First-principles data

methylated amorphous SiO2 with 2.8 Si-CH3/nm² and 1.4 OH/nm² (model of SiOCH), reaction O-H* + SiH3(nBu) → O-SiH2(nBu)* + H2 (SiH3(nBu) = butylsilane), in-plane cell area 1.45 nm², pressure of the gas 10 Pa; transition-state theory on ωB97M-V//r²SCAN+rVV10 (remark: r2SCAN+rVV10 missed its lab check on sticking probabilities; one patch of a glass that a learned potential made; the slab may have a lower form); Ea(from adsorbed state, 250 °C) in the Arrhenius rate law: 1.61 eV; log10(k/s⁻¹) from the adsorbed state at 250 °C: -3.8; log10 of the rate constant of the reverse reaction in s⁻¹ at 250 °C: -13.3; log10 of the reaction probability per impingement at T = 250 °C: -15.7
amorphous In-Zn oxide (In:Zn = 1:5), In atom (neighbours O at 2.08, 2.10, 2.14, 2.16 and 2.25 Å; nearest metal In at 3.16 Å; 2.79 Å from the defect) at interstitial H (charge +1; as a hydroxyl; nearest metals Zn at 2.4 Å, In at 2.8 Å, Zn at 2.8 Å, Zn at 2.8 Å and In at 2.9 Å); HSE06 on r²SCAN geometries (remark: such values missed their lab check, which had only other elements; a learned potential made the glass; includes a lasting rearrangement of the glass); indium-115 quadrupolar coupling C_Q: -236 MHz; ηQ: 0.30
Al3Ta in I4/mmm, 0.2 at.% excess Ta, D022 structure; PBEsol + dilute-defect thermodynamics (remark: the same calculation in r2SCAN missed its lab check on diffusion in compounds); apparent activation energy for diffusion parallel to c by the Al vacancy mechanism at 300 °C, formation and migration energies combined: 2.53 eV; Q_eff ∥ c (300 °C, Al antisite-vacancy pair, formation + migration): 10.97 eV; Q_eff ∥ c (300 °C, Ta antisite-vacancy pair, formation + migration): 2.78 eV; apparent activation energy for diffusion parallel to c by the Al interstitial mechanism at 300 °C, formation and migration energies combined: 6.09 eV; apparent activation energy for diffusion parallel to c by the Ta interstitial mechanism at 300 °C, formation and migration energies combined: 6.56 eV
hydroxyl-covered monoclinic HfO2(-111) with OH densities of 2.3 nm⁻² (terminal) and 2.3 nm⁻² (bridging), Cl atom (bonded to Ta, and to Hf of the surface; Cl-Ta 2.53 Å, Cl-surface Hf 2.89 Å) of intact adsorbed TaCl5, adsorption density 0.76 nm⁻²; PBEsol ΔSCF on r²SCAN+rVV10 geometries (remark: its lab check passed, but had no case like this; a bond of the surface opens); Cl 2p3/2 XPS binding energy referred to the vacuum level of the surface before adsorption and calibrated to a single measured peak: 203.77 eV